cubic AlP, interstitial chromium (Cr_i)
functional: DD-RSH-CAM
nearest-neighbour Cr–P distance, charge state +2: 2.39 Å
nearest-neighbour Cr–P distance, charge state +1: 2.44 Å

homogeneous gas reaction MoF6 + SiCl2 → Mo(SiCl2F)F5 (bond insertion)
functional: transition-state theory with Eckart tunneling on CCSD(T)//ωB97X-D3(BJ)
remark: the same calculation in ωB97M-V missed its lab check on rates; may be far slower at low pressure; its basis overbinds saddles with such heavy atoms, so the barrier is probably too low
base-10 logarithm of the limiting high-pressure rate constant k_∞ in cm³ molecule⁻¹ s⁻¹ at 100 °C: -20.0
base-10 logarithm of the limiting high-pressure rate constant k_∞ in cm³ molecule⁻¹ s⁻¹ at 200 °C: -18.8
base-10 logarithm of the limiting high-pressure rate constant k_∞ in cm³ molecule⁻¹ s⁻¹ at 300 °C: -17.9
base-10 logarithm of the limiting high-pressure rate constant k_∞ in cm³ molecule⁻¹ s⁻¹ at 400 °C: -17.4

amorphous In-Ga-Zn oxide (In:Ga:Zn = 1:3:6), Zn atom (neighbours O at 1.82, 1.89 and 1.97 Å; nearest metal Ga at 2.81 Å; 2.3 Å from the defect) at an O vacancy (charge +2; the missing O was bonded to 4 Zn; nearest metals Zn at 2.2 Å, Zn at 2.3 Å, Zn at 2.5 Å, Zn at 2.6 Å and Zn at 2.7 Å)
functional: r2SCAN ΔSCF
remark: not checked against measurements; a learned potential made the glass; without the cell's charged background, about 0.2 eV higher per unit of positive charge
E_B(Zn 2p) − ⟨E_B(Zn 2p, defect-free film)⟩: 1.15 eV

wurtzite Al0.75Sc0.25N with Y on 8.33% of the cation sites, (0001) film at +3% biaxial strain, one quasi-random Al32Sc12Y4N48 cell
functional: HSE06 on r2SCAN+rVV10 geometries
remark: this method missed its lab check
calculated bandgap (counting any defect levels): 3.91 eV

F occupying the oxygen site in a-In2O3, at an O site with original In–O bond lengths of 2.15, 2.17, 2.20 and 2.33 Å
functional: r2SCAN meta-GGA
remark: a learned potential made the glass; not checked against measurements; one site in one model
incorporation energy of ½F2 into the O vacancy (initial charge 0, final charge +1, Fermi energy at the CBM, negative if exothermic): -4.99 eV
incorporation energy of ½F2 into the O vacancy (initial charge +2, final charge +1, Fermi energy at the CBM, negative if exothermic): -4.27 eV

aqueous reaction B(NH2)2(NHB(OH)2) + H3PO4 → B(NH2)3 + P(O)(OH)2(OB(OH)2), pure water as a continuum only, non-dissociated solutes at 1 mol/L
functional: ωB97M-V/C-PCM//B3LYP-D4
remark: checked against only a few measurements
change in Gibbs energy on reaction at 25 °C: -22.5 kJ/mol

amorphous Ga2O3 (a-Ga2O3), Ga atom (bonded to 5 O; 3.98 Å from the defect) at interstitial H (charge -1; as a hydroxyl; nearest metals Ga at 2.4 Å, Ga at 2.7 Å, Ga at 2.8 Å, Ga at 2.9 Å and Ga at 3.1 Å)
functional: HSE06 on r2SCAN geometries
remark: such values missed their lab check; a learned potential made the glass; metals trap two of the electrons, and in HSE06 such forms are almost never as stable as charge +1
C_Q(⁷¹Ga): 25.1 MHz

monoclinic HfO2 (P21/c), interstitial Ir, net spin 1 μB at charge 0 and 0 μB at charge -1, in a metastable form at charge 0
functional: DD-r2SCAN
remark: one charge is never the lowest (negative U); the host also self-traps holes; such values missed their lab check
classical (Franck-Condon) emission energy for radiative hole capture at charge -1: 2.84 eV
E_abs for hole photoemission to the valence band from q = 0 (vertical): 5.10 eV